{"formula": "Ge₂H₇NS", "sg": "Cc, No. 9", "xc": "r²SCAN+rVV10", "density [g/cm³]": 2.370, "mean distance to the nearest neighbour [Å]": 1.409, "lattice constant a [Å]": 6.007, "lattice constant b [Å]": 10.81, "lattice constant c [Å]": 8.566, "β of the conventional cell [°]": 90.44}
{"formula": "ErZrCo₂", "sg": "Fm3̄m, No. 225", "xc": "PBEsol", "density [g/cm³]": 9.645, "mean distance to the nearest neighbour [Å]": 2.761, "lattice constant a [Å]": 6.376}
{"formula": "Mg₃SeTe₂", "sg": "I4̄m2, No. 119", "xc": "PBEsol", "density [g/cm³]": 3.657, "mean distance to the nearest neighbour [Å]": 2.690, "lattice constant a [Å]": 4.449, "lattice constant c [Å]": 18.68, "mean distance from the Mg site to its 4 nearest neighbours [Å]": 2.717}
{"formula": "Zn₂Sn₂SiO₈", "sg": "C2/m, No. 12", "xc": "r²SCAN", "density [g/cm³]": 5.528, "mean distance to the nearest neighbour [Å]": 1.901, "lattice constant a [Å]": 11.10, "lattice constant b [Å]": 3.073, "lattice constant c [Å]": 10.21, "β of the conventional cell [°]": 115.4}
{"formula": "Pb2SnCd2Se5", "sg": "I4mm", "xc": "r²SCAN", "density [g/cm³]": 7.149, "mean distance to the nearest neighbour [Å]": 2.817, "lattice constant a [Å]": 4.251, "lattice constant c [Å]": 29.63, "mean distance from the Cd site to its 6 nearest neighbours [Å]": 2.947}
{"formula": "CrGa₂Bi₂", "sg": "Ibam, No. 72", "xc": "PBEsol", "density [g/cm³]": 9.166, "mean distance to the nearest neighbour [Å]": 2.661, "lattice constant a [Å]": 5.937, "lattice constant b [Å]": 12.86, "lattice constant c [Å]": 5.786, "mean distance from the Bi site to its 8 nearest neighbours [Å]": 3.063}
{"formula": "LaMnAl₆", "sg": "P4/mmm, No. 123", "case": "AFM stacking of FM (100) layers", "xc": "r²SCAN", "density [g/cm³]": 3.765, "mean distance to the nearest neighbour [Å]": 2.646}
{"formula": "Eu2SnSeTe2", "sg": "Immm", "xc": "PBEsol", "density [g/cm³]": 6.813, "mean distance to the nearest neighbour [Å]": 3.079, "lattice constant a [Å]": 4.376, "lattice constant b [Å]": 6.303, "lattice constant c [Å]": 13.37, "mean distance from the Eu site to its 6 nearest neighbours [Å]": 3.127}
{"formula": "BaSrCuO₂F₂", "sg": "Cmcm, No. 63", "xc": "r²SCAN", "density [g/cm³]": 5.456, "mean distance to the nearest neighbour [Å]": 2.304, "lattice constant a [Å]": 5.711, "lattice constant c [Å]": 5.673, "mean distance from the Ba site to its 8 nearest neighbours [Å]": 2.657}
{"formula": "MoPt₂", "sg": "P6/mmm, No. 191", "xc": "r²SCAN", "density [g/cm³]": 17.50, "mean distance to the nearest neighbour [Å]": 2.609, "lattice constant a [Å]": 4.465, "lattice constant c [Å]": 2.671, "mean distance from the Pt site to its 11 nearest neighbours [Å]": 2.772}
{"formula": "Ni₉ZnSn₂", "sg": "P4/mmm, No. 123", "xc": "r²SCAN", "density [g/cm³]": 9.541, "mean distance to the nearest neighbour [Å]": 2.533, "lattice constant a [Å]": 3.663, "lattice constant c [Å]": 10.78, "mean distance from the Sn site to its 12 nearest neighbours [Å]": 2.605}
{"formula": "VAl₂Fe", "sg": "Cmme, No. 67", "xc": "PBEsol", "density [g/cm³]": 5.186, "mean distance to the nearest neighbour [Å]": 2.533, "lattice constant a [Å]": 5.582, "lattice constant b [Å]": 6.576, "lattice constant c [Å]": 5.609}
{"formula": "LaMnSiN", "sg": "P4/nmm, No. 129", "case": "AFM stacking of FM (001) layers", "xc": "PBEsol", "density [g/cm³]": 6.434, "mean distance to the nearest neighbour [Å]": 2.092}
{"formula": "TiMo₂Se₂Te₄", "sg": "P6̄m2, No. 187", "xc": "r²SCAN+rVV10", "density [g/cm³]": 6.603, "mean distance to the nearest neighbour [Å]": 2.675, "lattice constant a [Å]": 3.528, "lattice constant c [Å]": 21.18, "mean distance from the Ti site to its 6 nearest neighbours [Å]": 2.584}
{"formula": "InGa₆N₄As₃", "sg": "R3m, No. 160", "xc": "r²SCAN", "density [g/cm³]": 5.845, "mean distance to the nearest neighbour [Å]": 2.069, "lattice constant a [Å]": 3.582, "lattice constant c [Å]": 62.43, "mean distance from the N site to its 4 nearest neighbours [Å]": 2.097}
{"formula": "Ge2ZrSnO6", "sg": "Pm", "xc": "HSE06", "density [g/cm³]": 5.358, "mean distance to the nearest neighbour [Å]": 1.975, "lattice constant a [Å]": 4.127, "lattice constant b [Å]": 5.743, "lattice constant c [Å]": 5.903, "β of the conventional cell [°]": 92.08}
{"formula": "B1 sodium fluoride", "case": "-0.8% equibiaxial strain in (001)", "xc": "PBEsol", "density [g/cm³]": 2.849, "mean distance to the nearest neighbour [Å]": 2.296, "shortest distance from F to its first shell of neighbours [Å]": 2.296, "longest distance from F to its first shell of neighbours [Å]": 2.322, "strain normal to the (001) plane [%]": 0.343, "measured": "unstrained NaF (villiaumite, cubic, Fm-3m): density 2.79 g/cm³"}
{"formula": "C₄H₁₂Sb₁₀S₈", "sg": "P1̄, No. 2", "case": "at 2 GPa", "xc": "HSE06+D3", "density [g/cm³]": 4.051, "mean distance to the nearest neighbour [Å]": 1.807}
{"formula": "GdAuGe", "sg": "P63/mmc", "xc": "PBEsol", "density [g/cm³]": 11.23, "mean distance to the nearest neighbour [Å]": 2.741, "lattice constant a [Å]": 4.382, "lattice constant c [Å]": 7.590, "mean distance from the Au site to its 3 nearest neighbours [Å]": 2.530}
{"formula": "TaAsTe", "sg": "P4/nmm", "xc": "r²SCAN", "density [g/cm³]": 9.103, "mean distance to the nearest neighbour [Å]": 2.760, "lattice constant a [Å]": 3.737, "lattice constant c [Å]": 10.02, "mean distance from the Te site to its 5 nearest neighbours [Å]": 3.141}
{"formula": "Y2NiPdGa", "sg": "Imm2", "xc": "r²SCAN", "density [g/cm³]": 7.007, "mean distance to the nearest neighbour [Å]": 2.655, "lattice constant a [Å]": 4.271, "lattice constant b [Å]": 8.329, "lattice constant c [Å]": 5.498, "mean distance from the Ga site to its 4 nearest neighbours [Å]": 2.586}
{"formula": "Pt₃Al", "sg": "Pmmn, No. 59", "xc": "r²SCAN", "density [g/cm³]": 17.05, "mean distance to the nearest neighbour [Å]": 2.730, "lattice constant a [Å]": 4.476, "lattice constant b [Å]": 5.565, "lattice constant c [Å]": 4.787, "mean distance from the Pt site to its 12 nearest neighbours [Å]": 2.763, "measured": "Pt3Al (phase not stated): density 17.453 g/cm³ (X-ray)"}
{"formula": "MoCo₃", "sg": "R3̄m, No. 166", "xc": "r²SCAN", "density [g/cm³]": 9.994, "mean distance to the nearest neighbour [Å]": 2.477, "lattice constant a [Å]": 5.047, "lattice constant c [Å]": 18.49, "mean distance from the Mo site to its 12 nearest neighbours [Å]": 2.530}
{"formula": "Na₂BePbP₂", "sg": "P3m1, No. 156", "xc": "PBEsol", "density [g/cm³]": 4.161, "mean distance to the nearest neighbour [Å]": 2.591, "lattice constant a [Å]": 3.794, "lattice constant c [Å]": 10.38, "mean distance from the Pb site to its 3 nearest neighbours [Å]": 2.626}
{"formula": "ZrSnSSe₃", "sg": "Cm, No. 8", "xc": "r²SCAN+rVV10", "density [g/cm³]": 5.173, "mean distance to the nearest neighbour [Å]": 2.624, "lattice constant a [Å]": 13.96, "lattice constant b [Å]": 3.765, "lattice constant c [Å]": 6.603, "β of the conventional cell [°]": 117.6}
{"formula": "Ba₂SnP₂", "sg": "Immm, No. 71", "xc": "r²SCAN", "density [g/cm³]": 5.260, "mean distance to the nearest neighbour [Å]": 2.852, "lattice constant a [Å]": 4.687, "lattice constant b [Å]": 6.243, "lattice constant c [Å]": 9.825, "mean distance from the P site to its 9 nearest neighbours [Å]": 3.184}
{"formula": "SiO₂ (silica)", "sg": "P6₃22, No. 182", "case": "-1.6% uniaxial strain parallel to [112̄0]", "xc": "HSE06", "density [g/cm³]": 2.115, "mean distance to the nearest neighbour [Å]": 1.604, "shortest distance from O to its first shell of neighbours [Å]": 1.601, "longest distance from O to its first shell of neighbours [Å]": 1.609, "measured": "unstrained SiO2 (phase not stated): density 2.6 g/cm³ (not fused silica)"}
{"formula": "Lu₃In₃Se₂S₄", "sg": "P1, No. 1", "xc": "PBEsol", "density [g/cm³]": 6.510, "mean distance to the nearest neighbour [Å]": 2.761, "lattice constant a [Å]": 6.676, "lattice constant b [Å]": 6.680, "lattice constant c [Å]": 7.937, "mean distance from the Lu site to its 6 nearest neighbours [Å]": 2.702}
{"formula": "La₃Cu₂Ga₄", "sg": "C2/m, No. 12", "xc": "r²SCAN", "density [g/cm³]": 6.783, "mean distance to the nearest neighbour [Å]": 2.748, "lattice constant a [Å]": 11.05, "lattice constant b [Å]": 4.481, "lattice constant c [Å]": 8.608, "β of the conventional cell [°]": 109.1}
{"formula": "Ti₃Co₄Ag", "sg": "R3̄m, No. 166", "xc": "r²SCAN", "density [g/cm³]": 7.883, "mean distance to the nearest neighbour [Å]": 2.453, "lattice constant a [Å]": 4.163, "lattice constant c [Å]": 20.51, "mean distance from the Ag site to its 14 nearest neighbours [Å]": 2.747}
{"formula": "MoZrSeTe3", "sg": "P3m1", "xc": "rVV10", "density [g/cm³]": 6.490, "mean distance to the nearest neighbour [Å]": 2.785, "lattice constant a [Å]": 3.725, "lattice constant c [Å]": 27.63, "mean distance from the Zr site to its 6 nearest neighbours [Å]": 2.821}
{"formula": "TiAu₃", "sg": "Pm3̄m, No. 221", "xc": "r²SCAN", "density [g/cm³]": 15.13, "mean distance to the nearest neighbour [Å]": 2.916, "lattice constant a [Å]": 4.124, "mean distance from the Au site to its 12 nearest neighbours [Å]": 2.916}